Relaxed structures from a DFT study of a Ga vacancy near the interface of SiO2 on the polar faces of GaN

They can include metastable forms and reference structures, such as a clean host or a free molecule. Learned potentials proposed many of the starting structures, and made any amorphous part.

A periodic cell (Ga157H12N150O146Si66, charge +2, net moment 1 μB), relaxed in HSE06:
531
Lattice="11.0371 11.4701 0 -11.9201 11.4701 0 0.483 -0.349 25.1699" pbc="T T T"
N -9.179 8.864 0.447
N -3.03 7.216 0.522
N 2.294 8.86 0.453
N -3.466 18.691 0.518
N -6.89 11.128 0.614
N 4.59 11.127 0.609
N -2.104 4.194 0.712
N 3.222 5.745 0.714
N 0.113 6.486 0.725
N -6.074 8.026 0.699
N 5.408 8.031 0.686
N -2.541 15.667 0.706
N -5.674 16.365 0.746
N 2.78 17.215 0.722
N -0.325 17.964 0.728
N -0.78 9.57 0.838
N 5.8 16.363 0.764
N -1.215 21.047 0.838
N -1.169 1.202 0.919
N 1.005 3.478 0.857
N -3.764 10.365 0.857
N 7.714 10.37 0.86
N -10.034 11.943 0.855
N 1.43 11.93 0.883
N -1.612 12.671 0.916
N -4.727 13.408 0.902
N 6.75 13.408 0.916
N 0.566 14.948 0.862
N -7.814 14.202 0.969
N 3.664 14.204 0.987
Ga -7.411 9.363 1.222
Ga 4.069 9.364 1.216
Ga -3.47 5.443 1.273
Ga 1.876 7.068 1.262
Ga -1.232 7.742 1.254
Ga -4.287 8.56 1.33
Ga 7.193 8.563 1.325
Ga -10.452 10.102 1.317
Ga 1.015 10.091 1.336
Ga 3.27 12.363 1.348
Ga -3.91 16.916 1.26
Ga 1.439 18.546 1.265
Ga -1.668 19.219 1.256
Ga -2.507 2.443 1.445
Ga 2.76 4.007 1.429
Ga -0.362 4.746 1.368
Ga 4.996 6.219 1.36
Ga -5.167 11.597 1.386
Ga 6.307 11.597 1.392
Ga -8.206 12.364 1.353
Ga -2.948 13.915 1.435
Ga 2.319 15.479 1.441
Ga -0.799 16.221 1.362
Ga 4.552 17.688 1.377
Ga 0.56 1.714 1.503
Ga -2.03 10.9 1.495
Ga 9.449 10.904 1.498
Ga 0.113 13.186 1.512
Ga -6.045 14.669 1.518
Ga 5.434 14.667 1.541
N 1.895 7.054 3.242
N -1.233 7.781 3.244
N -7.391 9.325 3.224
N 4.089 9.327 3.219
N -0.337 4.729 3.328
N -3.423 5.501 3.264
N -6.495 6.264 3.319
N 4.986 6.268 3.304
N -4.294 8.543 3.282
N 7.19 8.547 3.283
N -10.459 10.08 3.286
N 1.016 10.074 3.291
N -5.172 11.6 3.347
N -8.247 12.367 3.336
N 3.233 12.368 3.336
N -0.775 16.202 3.324
N -3.861 16.976 3.257
N 1.457 18.525 3.252
N -1.669 19.256 3.254
N 0.58 1.685 3.427
N 2.763 3.986 3.366
N -2.065 10.853 3.42
N 9.415 10.856 3.425
N 6.308 11.6 3.357
N 0.137 13.157 3.431
N -2.971 13.917 3.391
N 8.509 13.913 3.4
N -6.053 14.67 3.433
N 2.323 15.456 3.377
N 5.426 14.668 3.455
Ga 3.214 5.782 3.928
Ga 0.118 6.532 3.891
Ga -2.976 7.267 3.931
Ga -6.068 8.057 3.919
Ga 5.411 8.059 3.91
Ga -9.132 8.824 3.924
Ga 2.347 8.82 3.921
Ga -0.743 9.544 3.94
Ga 2.774 17.248 3.945
Ga -0.318 17.999 3.892
Ga -3.416 18.74 3.927
Ga -1.179 21.025 3.938
Ga -1.192 1.18 4.027
Ga 0.998 3.481 3.993
Ga -2.109 4.245 3.965
Ga -5.166 5.005 3.98
Ga -3.847 10.321 3.962
Ga 7.634 10.326 3.969
Ga -6.937 11.085 3.951
Ga 4.539 11.087 3.954
Ga -10.012 11.856 3.963
Ga 1.468 11.852 3.959
Ga -1.637 12.646 4.018
Ga -4.733 13.378 3.999
Ga 6.751 13.378 4.017
Ga -7.837 14.158 3.985
Ga 3.639 14.154 4.001
Ga 0.557 14.952 3.994
Ga -2.546 15.717 3.952
Ga -5.608 16.476 3.961
N 0.999 3.463 5.932
N -2.11 4.239 5.921
N 3.233 5.772 5.873
N 0.13 6.53 5.864
N -2.974 7.276 5.895
N -6.055 8.05 5.895
N 5.431 8.054 5.887
N -9.128 8.829 5.893
N 2.353 8.829 5.881
N -0.733 9.557 5.892
N -3.845 10.321 5.919
N 7.642 10.328 5.937
N -6.932 11.088 5.919
N 4.547 11.092 5.921
N -10.027 11.856 5.928
N 1.455 11.851 5.917
N -4.744 13.386 5.94
N -7.836 14.165 5.937
N 0.558 14.935 5.929
N -2.545 15.715 5.913
N -5.611 16.473 5.914
N 5.863 16.474 5.93
N 2.79 17.232 5.894
N -0.306 17.99 5.875
N -3.41 18.75 5.911
N -1.172 21.038 5.902
N -1.635 12.634 5.969
N 9.85 12.634 5.983
N 6.744 13.389 5.962
N 3.639 14.163 5.959
Ga 2.764 4.004 6.519
Ga -0.332 4.746 6.501
Ga 4.985 6.274 6.549
Ga 1.91 7.041 6.488
Ga -1.209 7.792 6.52
Ga 7.182 8.554 6.55
Ga -2.066 10.815 6.525
Ga 9.419 10.828 6.55
Ga -5.163 11.596 6.549
Ga -8.261 12.366 6.529
Ga 3.211 12.36 6.546
Ga 0.155 13.142 6.546
Ga -2.981 13.919 6.522
Ga -6.06 14.687 6.534
Ga 5.421 14.689 6.549
Ga 2.313 15.465 6.546
Ga -0.768 16.199 6.518
Ga 1.475 18.507 6.493
Ga -1.629 19.266 6.494
Ga 0.592 1.676 6.569
Ga -3.425 5.511 6.58
Ga -4.29 8.545 6.556
Ga -7.363 9.31 6.562
Ga 4.111 9.31 6.559
Ga 1.015 10.075 6.553
Ga 6.31 11.602 6.556
Ga 8.509 13.918 6.555
Ga -3.867 16.97 6.554
Ga 4.545 17.742 6.563
Ga 0.578 21.55 6.56
N -0.34 4.738 8.442
N 1.937 7.045 8.418
N 1.501 18.506 8.427
N 2.747 4.02 8.455
N -3.443 5.505 8.546
N 5.004 6.259 8.501
N -1.219 7.798 8.475
N -4.282 8.55 8.525
N -7.35 9.309 8.546
N 4.133 9.307 8.521
N 1.013 10.081 8.53
N -2.047 10.804 8.477
N 9.437 10.813 8.521
N -5.153 11.602 8.511
N 6.322 11.601 8.522
N -8.263 12.367 8.486
N 3.203 12.361 8.509
N 0.165 13.136 8.508
N -2.997 13.922 8.458
N 8.505 13.903 8.503
N -6.067 14.695 8.489
N 5.413 14.693 8.505
N 2.281 15.475 8.495
N -0.777 16.177 8.475
N 4.551 17.736 8.531
N -1.616 19.275 8.472
N 0.574 21.552 8.549
N 0.608 1.672 8.56
N 7.214 8.555 8.552
N -3.878 16.971 8.561
Ga 0.165 6.537 8.981
Ga -1.648 12.629 8.979
Ga -7.867 14.198 9.03
Ga 3.615 14.191 9.037
Ga -0.259 17.975 8.975
Ga -3.37 18.752 9.021
Ga 1.001 3.52 9.096
Ga -2.095 4.23 9.108
Ga 2.342 8.795 9.127
Ga -3.803 10.332 9.144
Ga 7.665 10.344 9.133
Ga -6.924 11.125 9.104
Ga 4.547 11.105 9.099
Ga 9.835 12.624 9.082
Ga -4.757 13.408 9.103
Ga 6.729 13.409 9.123
Ga -2.539 15.677 9.107
Ga 1.899 20.256 9.125
Ga 3.231 5.781 9.157
Ga -2.964 7.282 9.182
Ga -6.012 8.018 9.193
Ga 5.454 8.002 9.238
Ga -0.733 9.539 9.181
Ga -9.983 11.848 9.173
Ga 1.453 11.848 9.187
Ga 0.544 14.916 9.171
Ga -5.666 16.452 9.212
Ga 5.832 16.456 9.226
Ga 2.786 17.231 9.171
Ga -1.171 21.026 9.209
N 0.222 6.548 10.848
N -0.192 17.968 10.844
N -1.675 12.63 10.858
N -7.948 14.21 10.916
N 3.554 14.212 10.932
N -2.104 4.219 11.043
O 7.768 10.588 11.012
N 9.872 12.625 11.027
N 0.937 3.529 11.101
N 3.232 5.756 11.078
N 5.411 7.983 11.14
N 2.358 8.817 11.075
N -3.741 10.364 11.095
N -6.946 11.142 11.093
N 4.549 11.12 11.106
N -4.796 13.417 11.058
N 6.705 13.414 11.075
N -2.549 15.645 11.069
N 2.798 17.216 11.104
N 1.925 20.264 11.082
N -2.971 7.273 11.162
N -5.997 8.043 11.218
N -0.7 9.487 11.223
N 0.458 14.888 11.21
N -5.727 16.396 11.244
N 5.784 16.426 11.245
N -9.977 11.871 11.277
N 1.47 11.856 11.254
N -1.171 20.964 11.253
Ga 0.577 1.716 11.407
Ga 4.158 9.274 11.435
Ga -7.348 9.333 11.45
Ga -0.373 4.883 11.575
Ga 3.275 12.474 11.605
Ga -2.985 13.804 11.623
Ga 8.506 13.912 11.646
Ga -0.8 16.305 11.585
Ga -1.134 7.609 11.651
Ga -1.943 10.891 11.651
Ga -5.123 11.612 11.674
Ga 6.329 11.63 11.681
Ga -8.161 12.508 11.726
Ga -0.01 13.027 11.694
Ga -6.234 14.545 11.695
Ga 5.296 14.593 11.677
Ga -1.488 19.078 11.656
Ga 2.739 4.027 11.761
Ga -3.448 5.455 11.758
Ga 1.907 7.008 11.751
Ga 9.479 10.881 11.806
Ga 2.285 15.447 11.784
Ga 1.485 18.458 11.777
Ga 4.911 6.334 11.935
Ga -4.208 8.618 11.871
Ga 1.08 10.012 11.892
Ga -3.981 16.585 11.862
Ga 0.66 21.496 11.912
Ga 4.485 17.736 11.964
O -0.848 6.058 13.046
O -1.321 17.576 13.015
O -0.955 11.826 13.153
O -7.057 13.532 13.191
O 4.51 13.56 13.186
H 2.676 3.883 13.284
H 1.709 6.92 13.269
N 8.215 8.453 13.26
H 2.315 15.348 13.318
H 1.209 18.391 13.282
O 6.335 11.207 13.423
O -5.264 11.355 13.423
O -2.953 13.501 13.406
O 8.482 13.666 13.42
O -3.29 5.334 13.548
O 9.637 11.253 13.57
O -3.716 16.869 13.579
N 7.237 8.46 13.737
O -4.092 8.974 13.656
O 1.364 9.703 13.659
O -10.01 9.756 13.656
O 4.797 6.388 13.777
O 4.322 17.873 13.791
Si -1.876 5.617 14.241
Si -2.088 12.418 14.226
Si -2.269 17.084 14.258
Si -4.406 10.392 14.378
Si 9.108 12.548 14.378
O -2.972 11.145 14.707
Si 4.535 13.958 14.749
Si -6.974 13.908 14.799
O 3.223 8.157 14.906
O -5.828 15.078 14.877
O 5.649 15.106 14.909
O -1.696 15.739 14.91
O -1.348 4.321 15.018
Si 2.243 9.441 14.954
Si -9.126 9.461 14.964
O -7.922 10.557 14.971
Si 6.492 11.489 14.95
O 2.613 19.471 14.979
Si 3.952 6.711 15.11
O 3.257 10.746 15.086
Si 3.477 18.115 15.147
O -0.782 1.749 15.3
O 2.813 5.557 15.32
O -1.885 6.877 15.258
O -8.401 14.459 15.304
O 2.444 16.85 15.34
O -2.262 18.288 15.326
O 7.891 12.07 15.382
O -1.332 13.163 15.441
O 3.126 14.269 15.438
O 5.128 12.538 15.512
O 0.996 3.585 15.68
O -5.363 10.275 15.69
O -6.563 12.658 15.715
O 0.579 14.918 15.715
Si -0.555 3.239 15.908
Si 2.506 4.09 15.924
O 5.818 10.327 15.861
Si -1.006 14.673 15.927
O -4.109 5.842 16.037
Si -6.75 11.066 15.976
Si 2.086 15.424 15.995
O -4.496 17.256 16.044
Si 4.396 11.061 16.145
Si -5.135 15.747 16.186
Si 6.354 15.799 16.206
O 1.42 9.405 16.322
O 1.029 21.076 16.292
Si -2.965 6.951 16.445
O 4.816 6.8 16.526
Si -3.372 18.36 16.496
O -6.699 6.765 16.557
O -3.337 8.511 16.683
O 8.171 8.456 16.699
O -4.024 14.721 16.732
O 7.459 14.759 16.727
O -1.038 9.865 16.907
O -1.482 21.328 16.873
O -6.303 15.914 17.292
O 5.176 15.9 17.311
O -1.12 3.266 17.446
O -1.576 14.83 17.448
O 2.65 4.157 17.506
Si -2.52 9.638 17.526
Si 8.989 9.588 17.544
O -7.22 10.801 17.495
Si 0.005 21.08 17.513
Si 0.421 9.553 17.56
O 3.938 11.048 17.642
O 2.207 15.518 17.576
O 8.035 10.872 17.74
O -3.421 10.963 17.71
Si 5.282 5.938 17.848
O -2.362 6.45 17.857
Si 4.827 17.39 17.879
O -2.767 17.895 17.911
Si -2.638 3.162 18.052
Si -3.091 14.648 18.064
O 0.062 19.656 18.3
O 0.455 8.158 18.389
O -10.629 10.819 18.525
O 0.891 10.782 18.529
O -4.865 6.384 18.7
O 6.627 6.411 18.673
O 8.115 13.241 18.808
O -3.312 13.267 18.848
Si 2.765 4.877 18.926
O 4.08 5.835 18.915
O 3.62 17.263 18.938
O -2.177 9.17 19.039
Si -7.049 11.296 19.029
Si 7.547 11.747 19.023
Si -3.929 11.785 19.027
Si 2.288 16.336 18.957
O -3.075 4.332 19.092
Si -3.321 5.94 19.065
O 9.375 9.167 19.058
O 5.949 11.712 19.129
O -3.559 15.803 19.109
Si -3.774 17.41 19.093
O 1.475 5.805 19.226
Si 4.384 11.377 19.19
O -5.517 11.779 19.177
O 1.002 17.291 19.156
O -7.956 12.618 19.268
O 3.603 12.743 19.503
Si 0.981 7.282 19.648
Si 0.534 18.781 19.583
O 2.914 3.652 19.942
O -7.461 10.048 20.002
O 4 10.071 20.072
Si -10.749 11.34 20.063
Si 0.717 11.326 20.059
O 2.383 15.175 20.056
O 1.818 19.513 20.226
O 1.632 1.404 20.288
O 2.26 8.049 20.269
O 1.163 12.869 20.287
Si -8.804 13.564 20.283
Si -2.083 10.083 20.379
Si 9.425 10.096 20.396
O -3.359 11.066 20.369
O 8.127 11.058 20.371
Si 2.603 13.629 20.428
O -2.86 6.594 20.455
O -0.819 11.083 20.461
O 10.674 11.108 20.501
O -3.323 18.075 20.48
O -0.696 18.603 20.644
O -0.237 7.093 20.713
Si -8.62 9.373 20.93
Si 2.831 9.379 20.983
O -9.816 10.455 21.029
O 1.641 10.467 21.061
Si -1.712 7.341 21.32
Si -2.15 18.828 21.312
O -1.996 8.929 21.488
O -2.44 20.412 21.506
O -7.967 13.655 21.658
O 3.356 13.721 21.848
O -6.571 11.52 22.346
O 4.912 11.582 22.324
O -8.245 8.93 22.452
O 3.219 8.958 22.502
O -1.842 6.744 22.84
Si -7.097 12.955 22.805
O -2.262 18.231 22.836
Si 4.343 12.973 22.868
O -5.756 8.968 23.421
O 5.716 8.977 23.402
O 4.936 4.511 23.49
O 1.125 7.635 23.53
O 4.502 16.008 23.486
O 0.693 19.118 23.523
O -1.703 2.234 23.633
O -0.423 4.591 23.552
O 2.337 5.044 23.563
O -5.894 13.728 23.574
O -2.127 13.712 23.623
O 5.547 13.741 23.635
O -3.553 15.894 23.644
O -0.857 16.074 23.551
O 1.894 16.515 23.571
O 1.115 1.181 23.747
O -3.12 4.416 23.653
O -4.516 6.573 23.672
O 6.97 6.579 23.656
O 4.27 6.933 23.812
O -3.166 8.642 23.844
O 8.304 8.645 23.849
Si 2.274 8.697 23.815
Ga -5.878 10.708 23.785
O -1.574 10.66 23.845
Ga 5.592 10.72 23.761
O 9.899 10.658 23.849
O -4.135 11.229 23.828
O 7.337 11.23 23.82
O 0.689 12.656 23.759
O 3.813 18.414 23.826
Si 1.861 20.17 23.78
Ga 0.768 5.885 23.933
O -9.816 10.202 23.88
O 1.6 10.184 23.91
Ga 0.331 17.371 23.934
Si -3.397 18.53 23.948
Si -2.964 7.058 23.957
O 3.275 12.423 24.023
O -8.228 12.517 23.951
Ga -5.315 15.485 23.958
Ga 6.157 15.501 23.985
Ga -0.628 0.897 24.111
Si -1.692 3.771 24.058
Si 3.784 5.398 24.085
Si -5.752 7.571 24.1
Si 5.734 7.578 24.084
Ga -1.063 12.37 24.11
Si -2.125 15.249 24.05
Si 3.339 16.873 24.093
Si -3.038 10.174 24.26
Si 8.434 10.177 24.261
Si 1.854 11.725 24.299
Si -9.606 11.751 24.265
H 1.494 3.071 25.005
H -0.345 9.347 24.993
H -4.27 13.022 25.048
H 1.06 14.539 25.01
H -0.789 20.82 24.993
H 7.204 13.029 25.062
H -7.25 13.866 25.124
H 4.256 13.882 25.146
